DFT results

At the r²SCAN + Boltzmann transport with a constant mean free path level, orthorhombic CuS₂ (copper sulfide) in Pnnm, No. 58 (r2SCAN structure, axes c < a < b) (remark: this method missed its lab check) shows an ordinary low-field Hall coefficient RH for B ∥ a at 295 K (negative for electrons) of 1.06 ×10⁻¹⁰ m³/C, a 295 K ordinary Hall coeff. (low field, B along b, − for electrons, + for holes) of 1.76 ×10⁻¹⁰ m³/C, a low-field ordinary Hall coeff. (295 K, B ∥ c, n-type negative) of 2.24 ×10⁻¹⁰ m³/C and an ordinary ⟨RH⟩ (295 K, B → 0, orientation average) of 1.69 ×10⁻¹⁰ m³/C.
At the r²SCAN + Boltzmann transport with a constant relaxation time level, Heusler GaHfNi₂ (r2SCAN structure) (remark: this method missed its lab check on Hall coefficients for a constant mean free path; the mean Hall coefficient's sign depends on the scattering that is assumed) shows a normal Hall coefficient at 295 K (low field, negative for n-type conduction) of 0.523 ×10⁻¹⁰ m³/C.